Computed values

| Crystal | Space group | System | Theory | Calculated band gap E_g [eV] |
|---|---|---|---|---|
| monoclinic Hf3PTe3 | P2_1/m | (010) surface plane, 5.7 Å slab | DFT-HSE06 | 0.00 |
| tetragonal Ag2SiAs2 | I-42d | (110) surface plane, 9.6 Å slab | DFT-PBEsol | 1.00 |